formula & space group & method & result \\
\hline
monoclinic As8Ca3Ga4Sr3 & C2 & DFT-HSE06 & crystallographic density D_x 4.507 g cm⁻³; mean nearest-neighbour distance 2.649 Å; cell length a 13.28 Å; unit cell dimension b 10.36 Å; lattice constant c 6.756 Å; angle between the a and c axes of the conventional cell 90.82 degrees \\
hexagonal HfS (hafnium monosulfide) & P6_3/mmc & DFT-r2SCAN & crystallographic density D_x 10.31 g cm⁻³; mean nearest-neighbour distance 2.610 Å; cell length a 3.332 Å; lattice constant c 7.052 Å; average distance from the Hf site to its 6 nearest neighbors 2.610 Å \\